Computed values

1. 2H-WSe2, vacancy–vacancy defect pair (V_W–V_Se), 2H polytype, at the measured lattice, charge 0, atom: Se with 2 W at 2.49 to 2.50 Å and 1 Se at 3.14 Å, 2.6 Å from the defect: PBEsol ΔSCF on r²SCAN geometries (remark: such values missed their lab check, which had only other elements) ΔEB(Se 3d) relative to the perfect crystal -0.90 eV
2. monoclinic HfO2, Se incorporated on the O sublattice, charge +2, on the O site with 3 Hf at 2.04 to 2.14 Å, atom: Se with 2 O at 1.92 to 2.34 Å and 8 Hf at 2.53 to 3.47 Å, part of the defect: HSE06 ΔSCF on r²SCAN geometries (remark: such values missed their lab check, which had only other elements) Se 3d XPS chemical shift vs. Se on the O site (q = 0) 2.77 eV